Computed values

InGa3Se3S (space group P3m1)
functional: PBE+D3(BJ)
unit cell dimension a: 3.784 angstrom
cell length c: 15.89 angstrom
mass per unit volume: 4.994 g cm⁻³
average nearest-neighbour interatomic distance: 2.489 angstrom
distance from selenium to the closest atom in its first coordination shell: 2.477 angstrom
distance from Se to its farthest first-shell neighbor: 2.609 angstrom

rhombohedral NbSiC2 (space group R3m, rhombohedral)
functional: PBEsol
atomic volume: 12.1 A^3/atom

cubic Mo2Ni (space group Fm-3m, cubic)
functional: PBE
mass per unit volume: 8.740 g cm⁻³
average nearest-neighbour interatomic distance: 2.491 angstrom
unit cell dimension a: 5.753 angstrom
mean Ni-site bond distance (CN = 8): 2.491 angstrom

YInSe2Cl2, nanosheet, on the lattice of YInTe2Cl2
functional: HSE06@PBE
theoretical direct band gap: 3.266 eV